Calculated properties

compound	case	theory	remark	result
N2O* → NO* + N* on Mo(110) already carrying 4.5 × 10¹⁴ N(CH3)2/cm²	1.12 nm² cell	harmonic transition-state theory on optB88-vdW//rev-vdW-DF2	the same calculation in rev-vdW-DF2 missed its lab check on clean surfaces' barriers; an adsorbed state may be short-lived; it may split as it lands; the layer rearranges into a higher form than its reference, and a lower one may exist; no saddle, as the path falls straight to the products	log10 of the forward rate constant in s⁻¹ (200 °C) 12.6; log10 of the forward rate constant in s⁻¹ (300 °C) 12.8; log10 of the forward rate constant in s⁻¹ (400 °C) 13.0
reaction Ir(MeCp)(cod)* → Ir(cod)* + (MeCp)* on Ir(211)	cod: 1,5-cyclooctadiene	harmonic transition-state theory on RPBE//rev-vdW-DF2	an adsorbate's ring lies on the surface, and has nearly left its metal	log10 of the forward rate constant in s⁻¹ (200 °C) 10.1; log10 of the forward rate constant in s⁻¹ (300 °C) 10.6; log10 of the forward rate constant in s⁻¹ (400 °C) 10.9
reaction Rh(EtCp)(cod)* → Rh(cyclo[C(CHCH3)CHCHCHCH])(cod)* + H* on Rh(111) precovered with 5.7 NH per nm²	1.57 nm² cell, cod: 1,5-cyclooctadiene	harmonic transition-state theory on r2SCAN+rVV10//rev-vdW-DF2	the same calculation in rev-vdW-DF2 missed its lab check on clean surfaces' barriers; the slab's lower magnetic state isn't used; may be too fast, as any rise to the separated fragments isn't counted	log10 of the forward rate constant in s⁻¹ (200 °C) 4.7; log10 of the forward rate constant in s⁻¹ (300 °C) 6.2; log10 of the forward rate constant in s⁻¹ (400 °C) 7.2
surface reaction HI(ads) + Cl(ads) → HCl(ads) + I(ads) on Ru(0001) bearing 5.9 preadsorbed Cl per nm²	1.02 nm² cell	harmonic transition-state theory on RPBE//rev-vdW-DF2	the barrier may be too low, as DFT didn't follow the whole path; DFT didn't follow the whole path	log10 of the forward rate constant in s⁻¹ (200 °C, per site at unit coverages) 4.2; log10 of the forward rate constant in s⁻¹ (300 °C, per site at unit coverages) 5.6; log10 of the forward rate constant in s⁻¹ (400 °C, per site at unit coverages) 6.6; log10 of the backward rate constant in s⁻¹ (300 °C, per site at unit coverages) 1.5